Simulation summary

r2SCAN+rVV10 run on CoLuH₃ (space group Cmcm) finished: density of states within about 0.2 eV of the Fermi energy = 0.180 states/eV per atom
r2SCAN meta-GGA run on Al₂InSb₃ (space group Cc) finished: length of lattice vector a = 7.709 angstrom, length of lattice vector b = 13.37 angstrom, c lattice constant = 7.699 angstrom
DFT (PBEsol) run on Ta₂O₅ (ditantalum pentoxide) (space group Pmmn), Ce incorporated on the Ta sublattice (Ce(Ta)), 25% Ce finished: length of lattice vector a = 3.909 angstrom, length of lattice vector b = 13.62 angstrom, c lattice constant = 3.943 angstrom, ⟨d⟩ from the doped site to its 6 NNs = 2.237 angstrom, relative change in mean atomic volume = 8.769 %
DFT-LDA run on Sn₆AuPd₈ (space group R-3) finished: density of states within about 0.4 eV of the Fermi energy = 0.404 states/eV per atom
DFT (PBEsol) run on Ta₂ScYO₈ (space group P2), neutral Ta vacancy (V(Ta)) (site 2 of 2), 24-atom cell finished: computed max. energy gap near EF = 2.846 eV, computed E_LUMO − E_HOMO = 0.341 eV
PET-MAD-S 1.6 (machine-learned potential) run on Nb5Pd2 (space group I4/mmm), neutral C interstitial, 35-atom cell, Nb-rich finished: formation energy E_f = -0.98 eV
HSE06 hybrid DFT run on ScAuSnS2Se (space group Cmcm) finished: computed min. direct gap = 1.792 eV
DFT (PBEsol) run on Li₃Ba₃SbBi₂ (space group P-62m) finished: computed band-gap energy = 0.51 eV
PET-MAD-S 1.6 (machine-learned potential) run on ZnAgMg₂Ba (space group I4mm) finished: volume = 26.1 Å3/atom
DFT (PBEsol) run on Hf₅BN₄ (space group I4/m), O incorporated on the N sublattice (O(N)), 1 in 12 finished: density of states within about 0.4 eV of the Fermi energy = 0.256 states/eV per atom
HSE06 hybrid DFT run on Ga₆Zn₂Ba (space group P4/mmm), Ge incorporated on the Ga sublattice (Ge(Ga)) (10-fold site), 1 in 24 finished: density of states within about 0.4 eV of the Fermi energy = 0.298 states/eV per atom
r2SCAN+rVV10 run on ZnZr₂N (space group R-3m), Hf incorporated on the Zr sublattice (Hf(Zr)), 1 in 14 finished: density of states within about 0.4 eV of the Fermi energy = 0.432 states/eV per atom
DFT-LDA run on Pt₃SnS₄Se₄ (space group P3m1), neutral Sn vacancy (V(Sn)), 48-atom cell, from the pure elements (remark: doubtful: it includes the strain energy of another functional's geometry) finished: formation energy E_f = 5.07 eV
LDA+SOC run on (001)-oriented lacunar spinel V₄GeSe₈ surface, 5.0 Å film finished: net magnetization = 0.21 μ_B/atom
r2SCAN+D3(BJ) run on MoW₄TaN₆ (space group P3m1), neutral W vacancy (V(W)) (site 4 of 4), 48-atom cell, from the pure elements finished: formation energy E_f = 0.89 eV
vdW-DF run on BiNi₂Hf₂Sb (space group C2/m) (remark: doubtful: it includes the strain energy of another functional's geometry) finished: formation energy from the elements = -0.32 eV/atom
r2SCAN+D3(BJ)-ATM run on Sn₂Sc₆N (space group Fm-3m) finished: formation energy from the elements = -0.96 eV/atom
HSE06 hybrid DFT run on Sr2Hf3S8 (space group C2/m) finished: length of lattice vector a = 14.32 angstrom, length of lattice vector b = 7.584 angstrom, c lattice constant = 6.479 angstrom
DD-r2SCANH run on 24R-carborundum, Cd incorporated on the Si sublattice (Cd(Si)) (site 1 of 8), 4.17% Cd finished: computed max. energy gap near EF = 1.051 eV, computed E_LUMO − E_HOMO = 0.373 eV, M_tot per cell = 2 μB, maximum atom-resolved spin moment = 0.336 μB [observed: undoped SiC (24R, R3m): band gap = 2.73 eV (indirect, exciton energy gap (exciton binding energy not added), low temperature, optical absorption and luminescence)]
HSE06 hybrid DFT run on Pb₃O₄ (trilead tetraoxide) (space group P4₂/mbc) finished: length of lattice vector a = 8.947 angstrom, c lattice constant = 6.609 angstrom [observed: a = 8.82, c = 6.59 Å (minium)]
r2SCAN meta-GGA run on (100)-oriented Cu₃Sr₂O₅ surface (space group Cmmm), 5.8 Å film finished: E_vac − EF = 3.85 eV
DFT (PBEsol) run on (110)-oriented Bi₃LiO₄At₂ surface (space group Amm2), 5.9 Å film (remark: doubtful: the cell isn't fully relaxed) finished: surface energy σ = 0.53 J/m²
DFT (PBEsol) run on GaInB₂As₄ (space group P1) finished: computed E_LUMO − E_HOMO = 0.111 eV
DFT-LDA run on AlGa₃PAs₃ (space group P3m1), neutral Ga-on-P antisite (Ga(P)), 32-atom cell, from the pure elements (remark: doubtful) finished: formation energy E_f = 1.96 eV